1. B3-type AlN with cation-site occupancies of 12.5% Be and 12.5% Si, zero external stress, random alloy modelled by one Al36Be6Si6N48 SQS: PBEsol (remark: not checked against measurements) ΔE relative to wurtzite 4.8 meV per formula unit
2. adsorbate-free c(4×4)β GaAs(001), reaction PH3(g) → PH2* + H* (dissociative adsorption) at the two atoms of one dimer (bare As and bare As), mid-block dimer, 1.28 nm² periodic cell: transition-state theory on rev-vdW-DF2//r²SCAN+rVV10 (remark: r2SCAN+rVV10 missed its lab check on barriers) decadic logarithm of the rate per available site in 1/s, from the gas phase over the barrier, at 1 Torr and 400 °C -9.0, decadic logarithm of the rate per available site in 1/s, from the gas phase over the barrier, at 1 Torr and 550 °C -6.8, decadic logarithm of the rate per available site in 1/s, from the gas phase over the barrier, at 1 Torr and 700 °C -5.2, log10 of the surface reaction rate constant in s⁻¹, starting from the adsorbed state, at 400 °C -1.3, log10 of the surface reaction rate constant in s⁻¹, starting from the adsorbed state, at 550 °C 1.1
3. non-crystalline HfO2 with 6.7 surface OH groups per square nanometer, reaction [C4H11O3P]* + Ru(tmm)(CO)3 → [C4H11O3P]Ru(tmm)(CO)2* + CO (Ru(tmm)(CO)3 = tricarbonyl(trimethylenemethane)ruthenium) at a full inhibitor layer of butylphosphonic acid (bound by BuPO3H2 + OH* → PC4H10O3* + H2O; 3.3 per nm²), at a gas pressure of 10 Pa, in a 1.19 nm² simulation cell: transition-state theory on r²SCAN+rVV10 (remark: not checked against measurements; one patch of a glass that a learned potential made; with estimated vibrations) Arrhenius Ea of the reaction from the adsorbed state at 250 °C 2.30 eV, log10 of the attempt frequency for reaction from the adsorbed state in s⁻¹ at 250 °C 13.2, log10 of the forward rate constant from the adsorbed state (s⁻¹) at 250 °C -8.9, log10 kr (reverse reaction, kr in s⁻¹) at 250 °C 9.0, Arrhenius desorption energy E_des of the gaseous product, T = 250 °C 0.10 eV, log10 of the product desorption prefactor in s⁻¹ (250 °C) 13.9
4. bare RuAl(110), reacted EtSH (split into C2H5S (on Ru) and H (on Ru)), coverage 1.00 per nm²: r²SCAN on r²SCAN+rVV10 geometries (remark: other products may be lower) work function Φ of the adsorbate/substrate system 4.27 eV
5. B at the hcp Ru Σ7(0001) twist boundary, interstitially segregated, 0.75 solute atoms per square nanometre: PBEsol + Landauer transport (remark: the same calculation in r2SCAN missed its lab check on pure metals' clean boundaries; the solute changed the boundary's structure; may not be converged) increase in resistance-area product over the clean boundary -0.017 fΩ m², resistance-area product 0.608 fΩ m², mean electron reflection probability 50.5 %, area-normalized Landauer conductance 0.8300 ×10¹⁵ S/m²
6. reaction Ru(Me-amd)* → Ru* + Me-amd* on Ru/Si-terminated CsCl-type RuSi(110), Me-amd: N,N'-dimethylacetamidinate: harmonic transition-state theory on optB88-vdW//rev-vdW-DF2 (remark: the same calculation in rev-vdW-DF2 missed its lab check on barriers) log10(kf/s⁻¹) at 200 °C 3.7, log10(kf/s⁻¹) at 300 °C 5.0, log10(kf/s⁻¹) at 400 °C 5.9, log10 of the reverse reaction rate per site in s⁻¹ at unit coverages and 300 °C 8.8
7. NiAl [Pm-3m], free-standing 0.74 nm thick (111) film, 9 atomic layers, both faces Al-terminated: r2SCAN (remark: this method missed its lab check on elements' work functions) work function 4.42 eV
8. an extra Rh atom in amorphous Al2O3, charge +1, mean over cells' lowest sites: r2SCAN (remark: this method missed its lab check; a learned potential made the glass) shortest Rh–X distance (X = any atom) 2.08 Å
9. sinoite (Si2N2O), complex formed by a N monovacancy and B replacing Si, charge -1, spin 1/2, about C1 symmetry, nucleus: N with 3 Si at 1.71 to 1.83 Å, 3.2 Å from the atom with the most spin: PBEsol on HSE06 geometries (remark: this charge is never the stable one) a_iso(¹⁴N) 26.5 MHz, nitrogen-14 anisotropic hyperfine parameter (A∥ − a)/2 1.52 MHz, ¹⁴N nuclear quadrupole coupling constant -2.19 MHz, spin density integrated over the atom's Voronoi cell 0.043 electrons
10. a free-standing (100) film of 8 cation layers cut from tetragonal (P42/nmc) ZrO2, indexed on a 3.6 × 3.6 × 5.2 Å cell, with 1 × (O replaced by NH) on each face per 37 Å² cell: PBEsol on r²SCAN+rVV10 geometries (remark: not checked against measurements; it may have no barrier to the lower form; sensitive to the arrangement of H; only metastable) size of the vacuum-level shift from one face to the other 0.00 eV
11. rhombohedral LaAlO3, complex formed by a H interstitial defect and an O monovacancy, charge state +1, C2 symmetry: RPBE at r²SCAN's lattice (remark: the H fills the vacancy) H–Al separation averaged over 2 neighbours of the defect's hydrogen atom (80-site supercell, single-k-point sampling) 1.987 Å
12. TiCl4 on an initially clean TiO2(001) surface, anatase polymorph, adsorbed as the whole molecule, 0.78 per square nanometre: r²SCAN+rVV10 (remark: partly dissociated, with a bond stretched by over 18%; the real surface's reconstruction is left out; at best metastable, as a reacted form is lower in r2SCAN+rVV10; a bond of the surface opens) shortest bond from adsorbate Cl to surface Ti 2.29 Å, shortest bond from adsorbate Ti to surface O 1.82 Å, largest Δd(Ti-Cl) on adsorption 0.501 Å
13. Mo(111) with adsorbed CH2CCHCCH2: r²SCAN+rVV10//rev-vdW-DF2 (remark: the same calculation in rev-vdW-DF2 missed its lab check) formation energy w.r.t. CH4(g) + H2(g) 4.35 eV
14. gas-phase reaction Si(CH3)3(OCH3) + SiH3OH → Si(CH3)3(OSiH3) + CH3OH, second reactant: a molecular model of a lone silanol, in its smallest model; surface modeled: silica: ωB97M-V//ωB97X-D3(BJ) (remark: not checked against measurements) singlet TS enthalpy relative to isolated reactants (T = 298 K) 98.8 kJ/mol
15. Si, complex formed by a F interstitial defect and a substitutional Au dopant, overall spin moment 1 μB when the defect charge is +1, 2 μB when it is 0: HISS (remark: it has rearranged away from the named sites; the spin is unsure; such values missed their lab check) emission FWHM at 0 K for electron capture in charge state +1 0.09 eV, emission linewidth at 0 K for hole capture by the 0 charge state 0.10 eV
16. a free-standing (001) film of 6 cation layers cut from monoclinic (P21/c) Hf0.5Zr0.5O2, Hf and Zr in alternate planes, 1×2 cell, bare: r²SCAN+rVV10 (remark: not checked against measurements; the k-mesh can miss a band edge) electron affinity (EA) based on the bulk conduction band edge, averaged over the top and bottom surfaces 3.66 eV
17. dissociative electron attachment to gas-phase CoO producing Co⁻ and O: ωB97M-V//ωB97X-D3(BJ) (remark: not checked against measurements; unsure, as CCSD(T) disagrees) thermodynamic energy threshold E_thr at 0 K 3.06 eV
18. hydroxylated α-Al2O3(0001) surface with 15.3 bridging OH groups per nm², O atom (in C4H10AlO; bonded to C and Al; accepting an H bond from O) of the adsorbed product of the step O-H* + AlMe2(OiPr) → O-AlMe(OiPr)* + CH4, adsorbate coverage of 0.73 per nm²: HSE06 ΔSCF on r²SCAN+rVV10 geometries (remark: not checked against measurements; the product may have lower forms) ΔBE(O 1s) vs. O bonded to C and Al in AlMe2(OiPr)(g) -1.95 eV
19. dried a-SiO2 substrate with strained Si exposed at the surface and free OH at 1.4 groups/nm², reaction Si3H8 → SiH2(SiH3)* + SiH3* (opening one of the surface's Si-O bonds), at a gas pressure of 10 Pa, in a 1.45 nm² simulation cell: transition-state theory on ωB97M-V//r²SCAN+rVV10 (remark: r2SCAN+rVV10 missed its lab check on sticking probabilities; one patch of a glass that a learned potential made; the slab has a lower form; with estimated vibrations) log10 of the net rate per site in s⁻¹ at 150 °C, ignoring competing reactions -9.4, log10 of the net rate per site in s⁻¹ at 250 °C, ignoring competing reactions -7.9, log10 of the net rate per site in s⁻¹ at 350 °C, ignoring competing reactions -6.8, log10 of the net rate per site in s⁻¹ at 450 °C, ignoring competing reactions -6.0
20. dissociative attachment process e + InH3(AsH3) → H⁻ + InH2(AsH3) in the gas phase: PBE0-D3(BJ)//ωB97X-D3(BJ) (remark: not checked against measurements) thermodynamic energy threshold E_thr at 0 K 2.37 eV
21. β-Ga2O3, complex formed by a H interstitial defect and C replacing O, charge 0, spin 1/2, on the O site with 3 Ga at a mean 1.91 Å, about Cs symmetry, nucleus: O with 3 Ga at 1.83 to 1.97 Å, 3.03 Å from the atom with the most spin, mean of 2 alike: HSE06 (remark: this charge is never the stable one) ¹⁷O hyperfine coupling (Axx + Ayy + Azz)/3 -20.0 MHz, oxygen-17 anisotropic hyperfine constant b, defined by A∥ = a + 2b -7.30 MHz, ¹⁷O nuclear quadrupole coupling e²Qq/h 5.52 MHz, nuclear quadrupole coupling asymmetry η 0.34, spin density integrated over the atom's Voronoi cell 0.044 electrons, l = 0 projected spin population in the atom's PAW sphere 0.003 electrons
22. H/Ge(100)-(2×1) at 1 ML coverage (one H on each dimerized Ge), band of the Ge-H stretch of GeH bonded to three Ge (one mode per cell) at the reacting site before the step Ge-H* + SiMe3(NMe2) → Ge-SiMe3* + HNMe2, 1.3 nm² supercell: r²SCAN+rVV10 (remark: not checked against measurements; this method's intensities are noisy on Si and Ge, and weak ones by twofold or more) out-of-plane IR intensity per cell 28 km/mol
23. orthorhombic YPdAl, r2SCAN cell and atomic positions, with c > a > b: PBEsol ρ₀λ product along a (constant mean free path approximation) 17.7 ×10⁻¹⁶ Ω m², resistivity–mean free path product for transport along b, constant-λ approximation 16.1 ×10⁻¹⁶ Ω m², resistivity–mean free path product for transport along c, constant-λ approximation 25.9 ×10⁻¹⁶ Ω m², resistivity-mean free path product ρλ in the constant-λ approximation (from the orientationally averaged conductivity) 19.0 ×10⁻¹⁶ Ω m²
24. reaction in which H2SO4 cleaves the B–O bond of the borosilicate glass model fragment B(OH)2-OSi(OH)3 in an aqueous medium, extra explicit H2O: 3, etchant: 1 mol/L, preassociated, mechanism: associative: r²SCAN-D4/SMD//B3LYP-D4 (remark: this method missed its lab check; the change with temperature is unreliable) log10 k (Eyring, per bond, k in s⁻¹, 80 °C, 1 M preassociated etchant) 2.9, log10 k (Eyring, per bond, k in s⁻¹, 160 °C, 1 M preassociated etchant) 2.9